Calculated properties

1. tetragonal GaZn2BaP [No. 107], neutral Ga_Zn center, 25-atom supercell, referenced to the pure elements: PET-OMAD-S (machine-learned potential) energy of formation 0.14 eV
2. tetragonal AuPd2Pt9 [No. 123], neutral Pd_Pt center (site 1 of 4), 24-atom supercell, referenced to the pure elements: SCAN+rVV10 (remark: doubtful: it includes the strain energy of another functional's geometry) energy of formation -0.28 eV
3. tetragonal Pt2YLa2 [No. 127], neutral La_i center, 30-atom supercell, referenced to the pure elements: GGA-PBEsol energy of formation 2.89 eV
4. tetragonal Y2MgCa [No. 99], neutral V_Y center (next to 4 Mg and 8 Y), 32-atom supercell, referenced to the pure elements: r²SCAN energy of formation 2.07 eV
5. Y2RhPt5 [Pbam], neutral H interstitial, 32-atom cell, from the pure elements: PET-MAD-S 1.6 (machine-learned potential) energy of formation 0.01 eV
6. monoclinic Ni8Co4Y [No. 12], neutral Co_Ni center (10-fold site), 26-atom supercell, referenced to the pure elements: r²SCAN (remark: doubtful: it includes the strain energy of another functional's geometry) energy of formation 0.06 eV
7. NbHf2Te6, neutral V_Te center (next to 1 Hf and 2 Nb) in a sheet, 27-atom supercell, referenced to the pure elements: PET-MAD-S 1.6 (machine-learned potential) energy of formation 1.73 eV
8. MgZr3N [Pm-3m], neutral N vacancy, 35-atom cell, from the pure elements: BEEF-vdW energy of formation 4.09 eV
9. rhombohedral ScBaB2O6 [No. 148], neutral V_Ba center, 40-atom supercell, referenced to the pure elements: SCAN+rVV10 (remark: doubtful: it includes the strain energy of another functional's geometry) energy of formation 11.59 eV
10. Ag2MoBr6, neutral Mo-on-Ag antisite in a sheet, 36-atom cell, from the pure elements: PET-OMat-S (machine-learned potential) energy of formation -0.32 eV
11. hexagonal Zr2Br3Cl3 [No. 189], neutral Zr_Br center, 24-atom supercell, referenced to the pure elements: rVV10 energy of formation 4.98 eV
12. trigonal Al3Ru6TaTi2 [No. 164], neutral V_Ti center, 36-atom supercell, referenced to the pure elements: HSE (remark: doubtful: it includes the strain energy of another functional's geometry) energy of formation 6.06 eV
13. tetragonal CdPb6Te7 [No. 139], neutral Cd_Pb center (site 1 of 3), 28-atom supercell, referenced to the pure elements: AM05 (remark: doubtful: it includes the strain energy of another functional's geometry) energy of formation 0.31 eV
14. trigonal Pb2K2Ge2O7 [No. 147], neutral V_O center (2-fold site), 26-atom supercell, referenced to the pure elements: r²SCAN energy of formation 3.72 eV
15. trigonal RhTiAs [No. 157], neutral V_As center (next to 6 Rh and 3 Ti), 27-atom supercell, referenced to the pure elements: rev-vdW-DF2 (remark: doubtful: it includes the strain energy of another functional's geometry) energy of formation 1.03 eV
16. Ge11Si [R3], neutral Ge vacancy (site 4 of 7), 48-atom cell, Si-rich: PET-MAD-S 1.6 (machine-learned potential) energy of formation 2.62 eV